Relaxed structures from a DFT study of In on Zr's site in HfZrO4 (P-1)

They can include metastable forms and reference structures, such as a clean host or a free molecule. Learned potentials proposed many of the starting structures, and made any amorphous part.

A periodic cell (Hf12InO48Zr11, charge +1), relaxed in r2SCAN with forces of up to 0.21 eV/Å left:
72
Lattice="-6.0065 5.1987 -5.2178 -6.0416 -5.2094 -5.2139 -3.3502 0.0228 10.493" pbc="T T T"
O -8.519 -0.984 -7.023
In -10.326 0.102 -6.718
Hf -7.361 -2.426 -6.291
Hf -7.259 2.842 -6.266
O -8.822 1.388 -5.646
O -10.967 -1.318 -5.265
O -6.224 -3.958 -5.094
O -6.196 1.266 -5.091
O -11.423 1.366 -5.069
O -8.071 -1.8 -4.383
O -8.146 3.476 -4.414
O -8.724 0.858 -4.248
Hf -9.836 -2.804 -4.109
Hf -9.956 2.546 -4.091
Zr -6.829 -0.277 -3.77
Zr -12.031 -0.22 -3.697
O -5.337 -1.369 -2.718
O -10.42 -1.313 -2.674
O -5.388 3.791 -2.726
O -5.911 -3.847 -2.496
O -5.85 1.309 -2.489
O -10.761 1.372 -2.464
O -7.701 -0.787 -1.894
O -2.57 -1.023 -1.812
O -12.751 -0.871 -1.792
O -7.659 4.337 -1.76
Zr -14.471 0.24 -1.461
Zr -4.241 0.232 -1.502
Zr -9.434 0.15 -1.347
Hf -6.513 -2.381 -1.107
Hf -6.489 2.808 -1.069
O -8.233 -3.408 -0.787
O -8.217 1.735 -0.834
O -3.019 1.676 -0.759
O -4.91 -1.274 -0.109
O -10.063 -1.271 -0.021
O -5.38 1.283 0.122
O -10.514 1.289 0.204
O -12.41 -1.655 0.832
O -7.264 -1.656 0.764
O -7.239 3.494 0.82
Hf -8.935 -2.801 1.146
Hf -8.944 2.423 1.125
Zr -6.079 -0.16 1.535
Zr -0.921 -0.202 1.546
Zr -11.189 -0.208 1.647
O -7.777 0.918 1.83
O -2.66 0.87 1.828
O -7.715 -4.258 1.859
O -12.794 1.047 2.025
O -9.554 -1.341 2.548
O -4.499 -1.29 2.54
O -9.55 3.876 2.553
O -10.06 -3.857 2.792
O -10.05 1.392 2.818
O -4.955 1.401 2.753
O -6.784 -0.897 3.429
Zr -3.359 0.259 3.743
Zr -8.473 0.231 3.753
Hf -5.584 -2.354 4.201
Hf -5.585 2.825 4.184
O -7.235 -3.506 4.516
O -7.261 1.738 4.475
O -4.02 -1.26 5.15
O -9.121 -1.276 5.162
O -9.126 3.933 5.153
O -4.476 1.305 5.396
O -6.361 -1.662 6.027
Hf -8.032 -2.83 6.393
Hf -8.018 2.405 6.38
Zr -5.138 -0.212 6.794
O -6.834 0.928 7.12

A periodic cell (Hf12InO48Zr11, charge +3), relaxed in r2SCAN with forces of up to 0.38 eV/Å left:
72
Lattice="-6.0065 5.1987 -5.2178 -6.0416 -5.2094 -5.2139 -3.3502 0.0228 10.493" pbc="T T T"
O -9.213 1.908 -7.12
In -10.429 0.064 -6.626
O -8.362 -0.713 -5.915
O -11.034 -1.375 -5.262
O -6.3 -3.916 -5.098
O -6.231 1.322 -5.138
O -11.261 1.301 -5.05
O -8.333 -1.483 -4.63
O -8.183 3.351 -4.588
Hf -4.711 -2.778 -4.029
Hf -9.905 2.46 -3.98
Zr -12.05 -0.233 -3.657
Zr -6.872 -0.112 -3.711
O -8.64 0.933 -3.447
O -10.484 -1.384 -2.706
O -5.326 -1.302 -2.688
O -5.348 3.83 -2.727
O -5.869 -3.869 -2.542
O -5.829 1.341 -2.506
O -10.947 1.347 -2.408
O -7.711 -1.033 -1.971
O -7.728 4.21 -1.914
O -12.781 -0.941 -1.776
O -2.427 -0.776 -1.76
Zr -9.336 0.191 -1.552
Zr -4.208 0.205 -1.506
Zr -14.44 0.207 -1.432
Hf -6.451 -2.401 -1.103
Hf -6.509 2.795 -1.096
O -3.062 1.825 -0.839
O -8.11 -3.584 -0.715
O -8.125 1.634 -0.748
O -9.985 -1.291 -0.103
O -4.886 -1.314 -0.092
O -5.382 1.233 0.125
O -10.44 1.271 0.136
O -7.275 -1.674 0.738
O -7.287 3.552 0.762
O -12.354 -1.597 0.946
Hf -8.899 -2.855 1.107
Hf -3.931 2.343 1.084
Hf -8.892 2.402 1.107
Zr -10.965 -0.192 1.442
Zr -0.958 -0.271 1.478
Zr -6.082 -0.238 1.541
O -2.622 0.937 1.775
O -7.671 -4.226 1.937
O -7.744 0.907 1.896
O -12.639 0.955 2.191
O -9.534 3.831 2.535
O -9.723 -1.369 2.592
O -4.506 -1.333 2.555
O -10.01 -3.881 2.767
O -10.044 1.308 2.768
O -4.948 1.341 2.762
O -6.849 -0.994 3.441
Zr -3.349 0.226 3.729
Zr -8.456 0.236 3.797
Hf -10.621 2.861 4.076
Hf -10.619 -2.541 4.2
Hf -5.612 -2.404 4.233
Hf -5.539 2.807 4.174
O -7.232 1.731 4.512
O -7.222 -3.615 4.702
O -4.037 -1.276 5.133
O -9.138 -1.321 5.244
O -9.133 3.951 5.154
O -4.448 1.308 5.378
O -6.326 -1.74 6.133
Hf -8.006 2.426 6.369
Zr -5.134 -0.191 6.777
O -6.849 0.917 7.074

A periodic cell (Hf12InO48Zr11, charge +3), relaxed in r2SCAN with forces of up to 0.42 eV/Å left:
72
Lattice="-6.0065 5.1987 -5.2178 -6.0416 -5.2094 -5.2139 -3.3502 0.0228 10.493" pbc="T T T"
O -8.84 -1.252 -7.486
O -8.998 1.56 -6.763
In -10.486 0.045 -6.699
Hf -7.317 -2.497 -6.309
O -10.999 -1.357 -5.285
O -6.286 -3.908 -5.139
O -6.27 1.264 -5.118
O -11.294 1.306 -5.041
O -8.242 -1.559 -4.683
O -8.185 3.378 -4.578
Hf -9.832 -2.816 -4.181
Hf -4.751 -2.745 -4.104
Hf -4.807 2.317 -4.04
Hf -9.906 2.452 -3.988
Zr -6.978 -0.236 -3.72
Zr -12.028 -0.208 -3.647
O -8.666 0.924 -3.429
O -10.457 -1.364 -2.722
O -5.369 -1.342 -2.691
O -5.477 3.786 -2.734
O -5.83 -3.88 -2.566
O -5.865 1.3 -2.48
O -10.945 1.358 -2.39
O -7.745 -1.018 -1.904
O -7.74 4.209 -1.883
O -2.502 -0.904 -1.845
O -12.757 -0.936 -1.719
Zr -9.362 0.212 -1.504
Zr -4.235 0.19 -1.498
Zr -14.441 0.23 -1.433
Hf -6.466 -2.402 -1.087
Hf -6.503 2.783 -1.071
O -2.979 1.644 -0.764
O -8.115 -3.569 -0.681
O -8.121 1.635 -0.709
O -10.174 -1.26 -0.053
O -4.902 -1.323 -0.092
O -5.346 1.259 0.119
O -10.42 1.338 0.184
O -7.306 -1.621 0.727
O -7.263 3.598 0.773
Hf -8.911 -2.82 1.134
Hf -8.856 2.448 1.134
O -12.427 -1.541 1.545
Zr -0.983 -0.257 1.476
Zr -6.049 -0.216 1.516
Zr -10.924 -0.063 1.576
O -2.586 0.949 1.846
O -7.642 1.002 1.945
O -7.657 -4.185 1.973
O -12.513 1.329 2.235
O -4.482 -1.331 2.546
O -9.53 3.891 2.547
O -9.586 -1.284 2.582
O -10.026 -3.838 2.748
O -4.902 1.342 2.729
O -9.92 1.375 2.785
O -6.804 -0.967 3.408
Zr -3.322 0.222 3.745
Zr -8.367 0.267 3.815
Hf -5.479 2.751 4.053
Hf -10.609 2.887 4.101
Hf -5.592 -2.371 4.246
O -7.194 1.818 4.63
O -7.154 -3.662 4.77
O -9.134 -1.299 5.18
O -4.03 -1.257 5.156
O -9.114 3.941 5.17
O -4.461 1.34 5.363
O -6.415 -1.586 6.016
Zr -5.152 -0.168 6.773
O -6.865 0.948 7.127

A periodic cell (Hf12InO48Zr11, charge +1), relaxed in r2SCAN with forces of up to 0.26 eV/Å left:
72
Lattice="-6.0065 5.1987 -5.2178 -6.0416 -5.2094 -5.2139 -3.3502 0.0228 10.493" pbc="T T T"
In -10.292 0.199 -6.668
Hf -7.373 2.807 -6.301
O -9.097 1.825 -6.029
O -8.261 -0.754 -5.743
O -10.973 -1.311 -5.295
O -6.271 -3.936 -5.122
O -6.214 1.307 -5.126
O -11.44 1.312 -5.043
O -8.237 -1.631 -4.525
O -8.101 3.494 -4.411
Hf -9.82 2.392 -4.146
Zr -12.046 -0.205 -3.689
Zr -6.853 -0.146 -3.733
O -8.609 0.899 -3.43
O -10.472 -1.388 -2.717
O -5.288 -1.345 -2.722
O -5.311 3.819 -2.708
O -5.875 -3.826 -2.53
O -10.927 1.34 -2.468
O -5.827 1.336 -2.511
O -7.661 -0.963 -1.914
O -12.75 -0.888 -1.752
O -2.469 -0.823 -1.79
O -7.651 4.317 -1.81
Zr -14.46 0.177 -1.476
Zr -9.328 0.209 -1.55
Zr -4.226 0.202 -1.533
Hf -6.467 -2.407 -1.095
Hf -6.471 2.826 -1.091
O -3.061 1.824 -0.87
O -8.202 -3.49 -0.767
O -8.145 1.698 -0.78
O -10.012 -1.267 -0.115
O -4.935 -1.27 -0.111
O -10.469 1.292 0.103
O -5.391 1.257 0.108
O -7.299 -1.695 0.783
O -7.222 3.477 0.814
O -12.303 -1.741 0.912
Hf -8.955 -2.831 1.09
Hf -3.939 2.346 1.079
Hf -8.907 2.407 1.106
Zr -11.108 -0.126 1.423
Zr -6.073 -0.251 1.524
Zr -0.882 -0.224 1.532
O -7.759 -4.302 1.84
O -7.798 0.868 1.846
O -2.611 0.969 1.776
O -12.83 0.792 1.903
O -4.48 -1.343 2.496
O -9.546 3.832 2.528
O -9.814 -1.35 2.588
O -10.043 -3.881 2.748
O -4.971 1.342 2.727
O -10.111 1.331 2.767
O -6.819 -0.932 3.433
Zr -3.355 0.23 3.698
Zr -8.497 0.237 3.76
Hf -5.584 -2.39 4.145
Hf -10.601 -2.544 4.198
Hf -5.55 2.808 4.163
O -7.268 1.744 4.449
O -7.274 -3.509 4.506
O -4.011 -1.274 5.106
O -9.094 -1.323 5.2
O -9.104 3.95 5.169
O -4.477 1.284 5.35
O -6.287 -1.779 6.087
Hf -8.006 -2.826 6.401
Hf -8 2.425 6.354
Zr -5.131 -0.226 6.76
O -6.868 0.866 7.034

A periodic cell (Hf24InO96Zr23, charge +3), relaxed in r2SCAN:
144
Lattice="4.2063 -10.4216 -5.2528 -4.2767 -10.3946 5.2606 -6.9153 -0.0147 -10.4522" pbc="T T T"
Zr -3.636 -10.643 -14.177
O -2.523 -9.063 -13.007
O -4.36 -11.335 -12.275
O -4.322 -6.113 -12.243
In -1.113 -10.359 -11.885
Hf -3.247 -12.852 -11.547
Hf -3.134 -7.611 -11.548
O -4.914 -13.942 -11.227
O -4.828 -8.715 -11.232
O -6.743 -11.712 -10.556
O -6.701 -6.492 -10.552
O -6.719 -16.952 -10.529
O -1.718 -11.8 -10.509
O -6.702 -1.294 -10.549
O -1.929 -9.117 -10.305
O -3.937 -17.399 -9.604
O -3.981 -12.162 -9.635
O -3.882 -6.957 -9.646
Hf -5.62 -8.018 -9.361
Hf -5.69 -18.398 -9.302
Hf -5.673 -13.245 -9.344
Hf -5.61 -2.814 -9.339
Hf -0.554 -7.974 -9.243
Zr -2.779 -15.862 -8.931
Zr -7.892 -15.84 -8.903
Zr -2.745 -10.669 -8.918
Zr -7.846 -10.633 -8.912
Zr -7.833 -5.43 -8.914
Zr -2.732 -5.434 -8.936
O 0.686 -9.498 -8.706
O -4.489 -14.759 -8.641
O -4.427 -9.519 -8.642
O -4.421 -4.313 -8.637
O -1.148 -11.797 -7.963
O -6.303 -16.941 -7.919
O -6.274 -11.757 -7.934
O -6.247 -6.551 -7.94
O -1.137 -6.58 -7.917
O -6.254 -1.391 -7.934
O -1.651 -14.278 -7.743
O -6.783 -14.241 -7.686
O -1.62 -9.075 -7.682
O -6.748 -9.046 -7.709
O -6.749 -3.871 -7.7
O 1.621 -11.403 -7.201
O -4.137 -18.928 -7.104
O -3.405 -16.425 -6.987
O -8.577 -11.318 -6.993
O -3.442 -11.304 -7.022
O -8.599 -6.16 -7.01
O -3.426 -6.077 -7.009
Zr -5.147 -10.181 -6.771
Zr -0.04 -10.218 -6.762
Zr -5.187 -15.401 -6.72
Zr -5.165 -5.01 -6.738
Hf -2.206 -17.978 -6.423
Hf -7.395 -12.803 -6.287
Hf -2.274 -12.812 -6.301
Hf -7.403 -7.609 -6.281
Hf -2.25 -7.595 -6.28
O -4.002 -13.876 -6.009
O -3.95 -8.672 -6.016
O 1.183 -8.748 -6.023
O -3.963 -3.424 -6.043
O -9.095 -13.856 -5.943
O -9.016 -8.821 -5.804
O -0.719 -16.887 -5.37
O -5.824 -16.907 -5.298
O -5.796 -11.703 -5.332
O -0.718 -11.696 -5.345
O -5.838 -6.516 -5.327
O -0.673 -6.47 -5.32
O -6.321 -14.328 -5.071
O -1.184 -14.347 -5.12
O -6.245 -9.149 -5.121
O -1.158 -9.126 -5.093
O -6.295 -3.972 -5.092
O -1.161 -3.903 -5.092
O -3.219 -1.468 -4.657
O -3.103 -17.485 -4.584
O 2.061 -12.101 -4.487
O 2.101 -6.917 -4.472
O -3.038 -12.162 -4.4
O -3.001 -6.918 -4.405
O -8.168 -12.006 -4.268
Hf -4.71 -13.277 -4.134
Hf 0.382 -13.241 -4.133
Hf -4.679 -8.012 -4.143
Hf 0.405 -8.033 -4.131
Hf -4.841 -2.864 -4.13
Zr -1.857 -15.895 -3.753
Zr -6.776 -10.611 -3.801
Zr -1.82 -10.642 -3.701
Zr -1.791 -5.42 -3.668
O -3.573 -14.809 -3.449
O 1.574 -14.713 -3.394
O -3.571 -9.564 -3.415
O 1.582 -9.509 -3.404
O -3.486 -4.203 -3.417
O -8.439 -9.454 -3.035
O -0.27 -16.993 -2.736
O -5.541 -11.796 -2.658
O -0.257 -11.786 -2.718
O -5.341 -6.571 -2.722
O -0.22 -6.56 -2.71
O -0.774 -19.485 -2.496
O -5.822 -14.303 -2.462
O -0.781 -14.303 -2.506
O -5.834 -9.092 -2.493
O -0.737 -9.066 -2.482
O -0.701 -3.841 -2.48
O -2.603 -16.588 -1.87
O -2.586 -11.33 -1.795
O -2.552 -6.09 -1.809
Zr -4.235 -15.428 -1.481
Zr 0.809 -15.416 -1.52
Zr -4.249 -10.191 -1.473
Zr 0.851 -10.185 -1.501
Zr 0.886 -4.967 -1.49
Zr -4.243 -4.941 -1.507
Hf -1.402 -18.032 -1.059
Hf -1.377 -12.813 -1.083
Hf -1.345 -7.583 -1.082
Hf -1.352 -2.379 -1.083
Hf -6.42 -12.958 -1.041
O -3.105 -13.896 -0.77
O -3.056 -8.695 -0.778
O -3.046 -3.491 -0.754
O -7.544 -11.127 -0.692
O -4.973 -11.701 -0.038
O -0.304 -19.529 0.122
O -0.324 -14.355 0.122
O -5.388 -9.079 0.112
O -0.263 -9.118 0.128
O -0.246 -3.911 0.135
O -2.145 -12.112 0.813
O -2.128 -6.901 0.786
Hf -3.826 -13.187 1.149
Hf -3.798 -8 1.105
Zr -6.02 -10.508 1.557
O -2.671 -14.701 1.863
O -2.632 -9.466 1.887
O -4.478 -11.729 2.542
Zr -3.366 -10.189 3.771

A periodic cell (Hf12InO48Zr11, charge +3), relaxed in HSE06:
72
Lattice="-6.0065 5.1987 -5.2178 -6.0416 -5.2094 -5.2139 -3.3502 0.0228 10.493" pbc="T T T"
O -9.198 1.871 -7.127
In -10.448 0.063 -6.628
O -8.396 -0.737 -5.939
O -11.046 -1.371 -5.257
O -6.297 -3.92 -5.094
O -6.232 1.306 -5.14
O -11.25 1.293 -5.045
O -8.347 -1.438 -4.673
O -8.177 3.37 -4.59
Hf -4.71 -2.782 -4.034
Hf -9.896 2.465 -3.974
Zr -6.867 -0.115 -3.698
Zr -12.057 -0.234 -3.648
O -8.614 0.946 -3.424
O -10.494 -1.372 -2.708
O -5.331 -1.295 -2.684
O -5.367 3.835 -2.73
O -5.863 -3.878 -2.544
O -5.815 1.329 -2.506
O -10.931 1.334 -2.409
O -7.725 -1.04 -1.994
O -7.744 4.201 -1.928
O -12.796 -0.944 -1.788
O -2.443 -0.781 -1.783
Zr -9.332 0.189 -1.558
Zr -4.203 0.204 -1.507
Zr -14.438 0.207 -1.438
Hf -6.453 -2.397 -1.102
Hf -6.517 2.789 -1.095
O -3.057 1.798 -0.819
O -8.109 -3.6 -0.705
O -8.13 1.616 -0.739
O -9.989 -1.28 -0.105
O -4.889 -1.306 -0.093
O -5.378 1.226 0.131
O -10.444 1.266 0.137
O -7.273 -1.656 0.729
O -7.288 3.561 0.762
O -12.348 -1.586 0.942
Hf -8.894 -2.854 1.11
Hf -3.919 2.34 1.086
Hf -8.893 2.4 1.111
Zr -10.967 -0.187 1.436
Zr -0.963 -0.267 1.482
Zr -6.084 -0.234 1.548
O -2.606 0.938 1.797
O -7.725 0.912 1.911
O -7.652 -4.217 1.958
O -12.619 0.954 2.24
O -9.545 3.846 2.532
O -9.735 -1.36 2.584
O -4.519 -1.326 2.555
O -9.997 -3.887 2.765
O -10.023 1.306 2.76
O -4.934 1.335 2.766
O -6.865 -0.996 3.428
Zr -3.344 0.224 3.726
Zr -8.454 0.238 3.788
Hf -10.624 2.864 4.071
Hf -10.62 -2.537 4.198
Hf -5.615 -2.401 4.228
Hf -5.542 2.806 4.174
O -7.237 1.719 4.517
O -7.223 -3.631 4.71
O -4.04 -1.266 5.129
O -9.147 -1.311 5.246
O -9.136 3.96 5.151
O -4.443 1.301 5.379
O -6.327 -1.725 6.12
Hf -8.004 2.427 6.368
Zr -5.136 -0.19 6.779
O -6.833 0.926 7.091

A periodic cell (Hf12InO48Zr11, charge +3), relaxed in DD-RSH-CAM with forces of up to 0.26 eV/Å left:
72
Lattice="-6.0065 5.1987 -5.2178 -6.0416 -5.2094 -5.2139 -3.3502 0.0228 10.493" pbc="T T T"
O -9.185 1.84 -7.102
In -10.453 0.062 -6.627
O -8.415 -0.765 -5.962
O -11.055 -1.376 -5.264
O -6.285 -3.919 -5.088
O -6.22 1.302 -5.136
O -11.241 1.288 -5.038
O -8.35 -1.433 -4.681
O -8.183 3.376 -4.602
Hf -4.712 -2.777 -4.037
Hf -9.895 2.465 -3.971
Zr -12.06 -0.236 -3.652
Zr -6.87 -0.111 -3.696
O -8.606 0.953 -3.41
O -10.506 -1.366 -2.715
O -5.34 -1.293 -2.687
O -5.378 3.838 -2.734
O -5.849 -3.876 -2.539
O -5.806 1.324 -2.503
O -10.917 1.336 -2.401
O -7.729 -1.041 -2.004
O -7.75 4.194 -1.942
O -12.808 -0.957 -1.807
O -2.456 -0.796 -1.804
Zr -9.331 0.19 -1.557
Zr -4.2 0.203 -1.505
Zr -14.431 0.206 -1.438
Hf -6.457 -2.395 -1.102
Hf -6.522 2.788 -1.096
O -3.041 1.769 -0.791
O -8.103 -3.606 -0.693
O -8.123 1.605 -0.727
O -10.004 -1.275 -0.112
O -4.901 -1.308 -0.096
O -5.367 1.224 0.138
O -10.435 1.269 0.145
O -7.282 -1.642 0.717
O -7.298 3.576 0.744
O -12.355 -1.575 0.923
Hf -8.889 -2.853 1.112
Hf -3.914 2.34 1.087
Hf -8.889 2.402 1.112
Zr -10.972 -0.184 1.433
Zr -0.966 -0.266 1.482
Zr -6.088 -0.233 1.546
O -2.598 0.941 1.815
O -7.709 0.929 1.928
O -7.642 -4.209 1.969
O -12.615 0.967 2.238
O -4.531 -1.322 2.548
O -9.56 3.846 2.525
O -9.754 -1.359 2.577
O -9.982 -3.891 2.774
O -10.006 1.305 2.762
O -4.916 1.336 2.774
O -6.875 -1.003 3.412
Zr -3.339 0.225 3.728
Zr -8.45 0.241 3.788
Hf -10.627 2.865 4.067
Hf -10.62 -2.542 4.201
Hf -5.619 -2.399 4.227
Hf -5.544 2.807 4.172
O -7.229 1.707 4.532
O -7.217 -3.639 4.719
O -4.053 -1.264 5.123
O -9.148 3.963 5.143
O -9.159 -1.312 5.243
O -4.431 1.304 5.386
O -6.34 -1.706 6.103
Hf -7.999 2.428 6.367
Zr -5.14 -0.188 6.779
O -6.82 0.946 7.114
